Simulation summary

vdW-DF-cx predicts that Cu substituting for Ag in AgGa6Sn [P4/mmm] (1 in 4) has a D(E) averaged from about 0.4 eV below to about 0.4 eV above EF of 0.367 states/eV per atom.
GGA-PBEsol gives Zr substituting for Ta in TaNbW2 [F-43m] (25% Zr) a D(E) averaged from about 0.4 eV below to about 0.4 eV above EF of 0.788 states/eV per atom.
rMS-RPBEl gives a niobium dopant on a tantalum site (site 4 of 4) in a sheet of Ta4WSe10 (site fraction 1/8) a D(E) averaged from about 0.4 eV below to about 0.4 eV above EF of 0.453 states/eV per atom.
LDA predicts that Pt5AlSn [P4/mmm, no. 123] has a D(E) averaged from about 0.4 eV below to about 0.4 eV above EF of 0.520 states/eV per atom.
HSE06 gives Ag substituting for In (11-fold site) in CaPtIn5 [P4/mmm] (1 in 20) a D(E) averaged from about 0.4 eV below to about 0.4 eV above EF of 0.281 states/eV per atom.
r2SCAN+rVV10+SOC predicts that a neutral silicon-on-palladium antisite in Ti2PdSi2 [C2/m, no. 12] (cell size N_atoms = 30) has a D(E) averaged from about 0.4 eV below to about 0.4 eV above EF of 0.547 states/eV per atom.
HSE06 predicts that a neutral aluminum-on-zirconium antisite (site 2 of 2) in Zr4AlC2Sb [P-6m2, no. 187] (cell size N_atoms = 32) has a D(E) averaged from about 0.4 eV below to about 0.4 eV above EF of 0.343 states/eV per atom.
r2SCAN-L gives Ba2Al2P2O [I4/mmm, no. 139] a D(E) averaged from about 0.4 eV below to about 0.4 eV above EF of 0.379 states/eV per atom.
vdW-DF2 predicts that a cobalt dopant on a nickel site (3-fold site) in IrNi2AgO6 [R3, no. 146] (x_Co = 25%) has a D(E) averaged from about 0.4 eV below to about 0.4 eV above EF of 0.745 states/eV per atom, a DOS spin polarization near EF of -1.49 %, a total magnetization of the cell of 4.25 μ_B and a largest local spin magnetic moment μ_spin of 1.209 μ_B.
r²SCAN gives Ag2AuVS4 [I-42m, no. 121] a D(E) averaged from about 0.4 eV below to about 0.4 eV above EF of 0.212 states/eV per atom.
SCAN+rVV10 gives a bromine dopant on a sulfur site in UOS [P4/nmm, no. 129] (site fraction 1/8) (remark: doubtful) a D(E) averaged from about 0.4 eV below to about 0.4 eV above EF of 1.730 states/eV per atom and a DOS spin polarization near EF of 98.07 %.
TM gives the neutral silver self-interstitial in Au5Ag4 [I4/mmm, no. 139] (cell size N_atoms = 27) a D(E) averaged from about 0.4 eV below to about 0.4 eV above EF of 0.293 states/eV per atom.